Calculated properties

## ordered In0.5Ga0.5As, primary Ga recoil, CuAu-ordered zinc blende structure, bonded to 4 As, 144-atom cell at 0 K, kicked about 3° off [111], 5° from pointing at a bonded neighbour, on a line that passes 0.2 Å from the As atom 2.5 Å ahead, one trajectory after a recoil of 13.1 eV
r2SCAN molecular dynamics results
shortest Ga-In interatomic distance in the supercell during the trajectory: 2.48 Å
shortest In-In interatomic distance in the supercell during the trajectory: 2.65 Å